Simulation summary

crystal, symmetry, system, experimental value, theory, remark, result
NiAg3, #47, -, -, r²SCAN, -, cell volume per atom 15.5 Å³ per atom
Be5Hf, #191, -, -, PBEsol+SOC, -, ΔEf -0.23 eV/atom
LaAgCdAs2, #156, -, -, GGA-PBEsol, -, harmonic average of the effective mass of holes over crystal directions 0.148 mₑ; Hill shear modulus 28.13 GPa; polycrystalline Young's modulus (Hill) 74.86 GPa; stiffness matrix element C11 134.3 GPa; stiffness matrix element C12 47.12 GPa
ordered HgS0.75Se0.25, #139, lattice parameters set to Cd4S3Se values, -, PET-MAD-S 1.6 (machine-learned potential), -, minimum optical phonon frequency ω_min at the Γ point (imaginary modes negative) 43.11 1/cm
Ta3P5, Cmcm, -, -, GGA-PBEsol, -, ΔEf -0.36 eV/atom
ordered Mg0.75Zn0.25Pt, #139, -, -, optPBE-vdW, -, density of electronic states g(E) within roughly 0.2 eV on either side of the Fermi level 0.222 states/eV per atom
LaInAl2N4, #82, -, -, HSE, -, calculated lowest direct band-gap energy E_dir 2.339 eV
TaPd, #129, -, -, MS-PBEl, -, ΔEf -0.39 eV/atom
ordered Sc0.5Ga0.5N, #129, -, -, HSE, -, cell volume per atom 10.4 Å³ per atom
Sr2Ir2AlSi, #99, (001) in-plane biaxial strain of -3%, -, HSE, -, calculated band gap Eg 0.00 eV
Ba4N2Se, #63, -, -, HSE, -, calculated lowest direct band-gap energy E_dir 1.002 eV
BaSrPt2Ni2, Imm2, -, -, DFT-LDA, -, density of electronic states g(E) within roughly 0.4 eV on either side of the Fermi level 0.653 states/eV per atom
ordered Rb0.5K0.5BrF, #63, "(100)-plane biaxial strain: +3%, cell clamped out of plane", -, GGA-PBEsol, -, minimum optical phonon frequency ω_min at the Γ point (imaginary modes negative) 33.92 1/cm; ⟨ε∞⟩ 2.749; static refractive index n(0) averaged over directions 1.658
Y2Sc2Sn2N, #139, -, -, DFT-LDA, -, cell volume per atom 20.9 Å³ per atom
HfV2Mn, Immm, -, -, HSEsol, -, density of electronic states g(E) within roughly 0.4 eV on either side of the Fermi level 0.667 states/eV per atom
WNi2Cu, #123, -, -, HSE, -, density of electronic states g(E) within roughly 0.2 eV on either side of the Fermi level 0.350 states/eV per atom; average vF 6.478 10⁵ m/s
BaIn2Ga2, #139, "(110)-plane biaxial strain: +3.6%, cell clamped out of plane", -, OFR2, -, calculated band gap Eg 0.00 eV
PtNiGeSi, Pmn21, -, -, HSE, -, calculated band gap Eg 0.00 eV
zinc-blende BeSe, F-43m, at 5 GPa, "BeSe (zincblende, F-43m) at ambient pressure: smallest direct gap = 5.5 eV (direct gap at zone centre)", DSH, -, calculated lowest direct band-gap energy E_dir 6.434 eV
V2Al, #139, -, -, PET-MAD-S 1.6 (machine-learned potential), -, bulk elastic modulus 145 GPa
B4P2AsSb, #38, -, -, DFT-LDA, -, average electron effective mass 0.32 mₑ
Ba3Sc2O7, #139, -, -, optPBE-vdW, -, ΔEf -3.07 eV/atom
NbRh3Ga2, #123, -, -, DFT-LDA, -, density of electronic states g(E) within roughly 0.2 eV on either side of the Fermi level 0.350 states/eV per atom
CaB2S4, Cccm, -, -, DD-RSH-CAM, -, calculated band gap Eg 3.87 eV
VNi5, F-43m, -, -, HSE, -, calculated band gap Eg 0.00 eV
RuAl5, #47, -, -, optPBE-vdW, without LO-TO splitting, ω_max(Γ) 408 1/cm
Mg5ZnO6, #123, (001) in-plane biaxial strain of +2%, -, RS-DDH, -, calculated lowest direct band-gap energy E_dir 6.374 eV
Pd2CuAl, #123, -, -, r²SCAN+rVV10, -, density of electronic states g(E) within roughly 0.2 eV on either side of the Fermi level 0.188 states/eV per atom; average vF 7.376 10⁵ m/s; isotropically averaged Drude plasma energy 4.950 eV; ab-plane unscreened plasma frequency 4.314 eV; c-axis unscreened plasma energy 6.024 eV; ⟨ρλ⟩ (orientational average) 17.41 10⁻¹⁶ Ω m²
AgHg2GaTe4, #121, (001) in-plane biaxial strain of -2.4%, -, r²SCAN, without LO-TO splitting, ω_max(Γ) 195 1/cm
NiTa, #129, -, -, GGA-PBEsol, -, elastic Debye temperature θD 343.3 K
CaSiTeO6, #188, +4.5% axial strain in the [0001] direction, -, HSE, -, calculated lowest direct band-gap energy E_dir 5.594 eV
SnHfO3, #160, (0001) in-plane biaxial strain of -4.5%, -, DD-r²SCANH, -, calculated band gap Eg 4.26 eV